Computed values

HSE06 on r2SCAN geometries gives an O atom (neighbours Ga at 1.83 Å (which has 4 O), Ga at 1.88 Å (3 O), In at 2.09 Å (5 O); 3.16 Å from the defect) at an O vacancy (charge +1; the missing O was bonded to 2 Ga and 2 Zn; nearest metals Ga at 1.7 Å, Zn at 2.1 Å, Zn at 2.3 Å, Ga at 2.6 Å and Zn at 3.5 Å) in low-density amorphous InGaZnO4 (5.24 g/cm³) (remark: not checked against measurements; a learned potential made the glass; the structure isn't a minimum in HSE06; this form is never the stable one in HSE06) an isotropic hyperfine interaction constant of the ¹⁷O nucleus of -38.0 MHz, a smallest-magnitude ¹⁷O A-tensor principal component of -29.6 MHz, a principal value of A(¹⁷O) with the second-largest magnitude of -30.0 MHz and a largest-magnitude ¹⁷O A-tensor principal component of -54.4 MHz.